Simulation summary

Compound	System	Functional	Atomic spin population (Voronoi partitioning) [electrons]
m-hafnium oxide	niobium-for-hafnium substitution next to a scandium-for-hafnium substitution, charge -1, spin 1/2, about C1 symmetry, nucleus: Sc with 7 O at 2.06 to 2.31 Å, part of the defect, 3.85 Å from the atom with the most spin	PBEsol on HSE06 geometries	0.007